{"formula": "CoPdRh₂O₆", "sg": "Cmmm, orthorhombic", "xc": "r2SCAN+U", "average net Bader charge per Co atom [e]": 1.44, "average net Bader charge per Pd atom [e]": 1.06, "average net Bader charge per Rh atom [e]": 1.59, "average net Bader charge per O atom [e]": -0.95}